{"compound": "TiN(111)/orthorhombic Hf0.5Zr0.5O2/TiN(111) stack with 5.6 additional O atoms per nm²", "system": "Zr atom (bonded to 6 O at 2.05 to 2.26 Å and 1 F at 2.25 Å; bonded to the added F; 3.0 Å into the orthorhombic Hf0.5Zr0.5O2 from the electrode's outer plane that the polarization points away from) at interstitial F (2.1 Å into the orthorhombic Hf0.5Zr0.5O2 from the electrode's outer plane that the polarization points away from) in a stack", "method": "LAK ΔSCF on r2SCAN geometries", "remark": "atoms' shifts narrowly missed their lab check; one small model of the interface; the oxide has a head-to-head domain wall; without the defect, a final state screened by an electron from the metal, up to 1 eV under the poorly screened one; a final state screened by an electron from the metal, up to 1 eV under the poorly screened one", "Zr 3d core-level shift (CLS) referenced to the same atom in the defect-free cell [eV]": -0.02}
{"compound": "α-quartz SiO2", "space_group": "P3221", "system": "Zr(Si)-K(i) associate, charge +1, atom: Zr with 4 O at 1.93 to 1.96 Å, part of the defect", "method": "PBEsol ΔSCF on r2SCAN geometries", "remark": "such values missed their lab check, which had only other elements", "Zr 3d binding energy minus that of zirconium substituting for silicon in charge state 0 [eV]": 0.99}